Calculated properties

amorphous phase of InGaZnO4 (270 K/ps quench), Ga atom (bonded to 4 O; 3.82 Å from the defect) at interstitial H (charge +1; as a hydroxyl; nearest metals Ga at 2.5 Å, Zn at 2.5 Å, Ga at 2.7 Å, Ga at 3.4 Å and In at 3.4 Å); DFT (r2SCAN) (remark: such values missed their lab check; a learned potential made the glass); quadrupole coupling C_Q of ⁷¹Ga: -23.5 MHz; field-gradient asymmetry η: 0.48
non-crystalline Ga2O3, Ga atom (bonded to 4 O at 1.81 to 1.87 Å) (the lower in coupling of 2 such), defect-free, quenched sample 1; LAK on r²SCAN geometries (remark: such values missed their lab check; a learned potential made the glass); quadrupole coupling C_Q of ⁷¹Ga: -17.2 MHz